{"compound": "amorphous SiO2 of ordinary density, built by bond switching", "system": "reaction Si-O + H2O → Si-OH + H-O of one molecule with one Si-O bond, at one 1.61 Å bond picked as typical, with the attacked Si bonded to 4 O, and the leaving O to 2 Si at an angle of 166° to the bond", "method": "PBE0-D3(BJ) on r2SCAN+rVV10 geometries", "remark": "the glass is a bond-switching model; the highest of 2 saddles; the attacked bond doesn't fully break; a higher saddle may lie on the way", "calculated E_LUMO − E_HOMO at Γ for the TS cell [eV]": 7.90}
{"compound": "reduced-density amorphous InGaZnO4 (ρ = 5.24 g cm⁻³)", "system": "In atom (bonded to 6 O; to 5 O without the defect; 2.72 Å from the defect) at interstitial H (charge -1; as a hydroxyl; nearest metals Zn at 2.4 Å, Ga at 2.6 Å, In at 2.6 Å, In at 2.7 Å and Ga at 2.9 Å)", "method": "DFT (r2SCAN)", "remark": "such values missed their lab check, which had only other elements; a learned potential made the glass; metals trap two of the electrons, and in HSE06 such forms are almost never as stable as charge +1", "¹¹⁵In C_Q [MHz]": 178, "electric-field-gradient (EFG) asymmetry η": 0.14}